{"compound": "reaction H2* + Cl* → HCl* + H* on Mo/N-terminated β-Mo2N(001)", "method": "rev-vdW-DF2", "H–H separation in the transition state of the bond undergoing scission [Å]": 2.20, "r(H···Cl) of the newly forming bond in the transition structure [Å]": 1.32, "abs(ν_imag) at the TS, rigid slab [1/cm]": 238, "transition-state net Bader charge of the adsorbate [e]": -0.46, "zero-point energy correction to the forward activation energy [eV]": -0.12}